## Si, complex of substitutional Ga and substitutional Ga (GaSi–GaSi), charge -1, spin 1/2, about D3d symmetry, nucleus: Si with 4 Si at 2.35 to 2.36 Å, 7.61 Å from the atom with the most spin, mean of 6 alike
PBEsol on HSE06 geometries results
site spin magnetisation (Voronoi-cell integration): 0.008 electrons